First-principles data

YCuOS (R-3m) was studied in HSE06, where its lowest optical phonon frequency at Γ (imaginary shown as negative) equals 88.08 cm⁻¹.

Within PBEsol, tetragonal ordered Rb0.25K0.75NaS (#107) is found to have a volume per atom of 26 Å³ per atom.

tetragonal ordered Ge0.2Si0.8C (#82) was studied in PBEsol, where its polycrystalline transverse sound velocity equals 6.839 km s⁻¹ and its Debye temperature from elastic constants equals 1019 K.

monoclinic HfS3 (#11) (under uniaxial strain of +1% in the [100] direction) was studied in HSE06+D3, where its volume per atom equals 21 Å³ per atom.

Within MS-PBEl, orthorhombic ordered Na0.5Rb0.5O (#44) is found to have a volume per atom of 21 Å³ per atom.

tetragonal Ga3LaSc2 (#123) (biaxially strained by -0.8% in the (001) plane) was studied in PET-OMAD-S (machine-learned potential), where its volume per atom equals 20 Å³ per atom.

Within MACE-MPA-0 (machine-learned potential), tetragonal ILaO4P2 (#123) (remark: without LO-TO splitting) is found to have a top zone-centre optical mode of 445 cm⁻¹.

tetragonal Li2O2Sr (#141) was studied in BEEF-vdW, where its effective mass of electrons equals 0.46 mₑ.